Calculated properties

O interstitial near the amorphous HfO2/monolayer WS2 interface, 0.3 Å into the monolayer WS2 from interface 1, bonded to 3 Hf at charge +1, bonded to 3 Hf at charge -2
functional: HISS
remark: one site in one model; a metastable level in HSE06; its depth differs with its charge; the same calculation in HSE06 missed its lab check
trap energy above the valence band of 1L WS2, -1/-2 transition: 0.27 eV